First-principles data

According to HSE12s, the (100) surface of Ag4ZnIn2 (space group C2/m) (11.9 Å film) (remark: doubtful) has a DOS near EF (about ±0.2 eV) of 0.373 states/eV per atom.

At the mTASK level, a two-dimensional crystal of monoclinic HfSbS4 (space group C2/m) (2 layers thick) shows a DOS near EF (about ±0.2 eV) of 0.296 states/eV per atom.

According to r2SCAN, monoclinic In2CuAg2Au3(010) surface (space group Cm) (7.5 Å thick layer) has a DOS near EF (about ±0.2 eV) of 0.280 states/eV per atom.

According to optB86b-vdW, orthorhombic Sn3Si6C (space group Imm2) has a DOS near EF (about ±0.2 eV) of 0.123 states/eV per atom.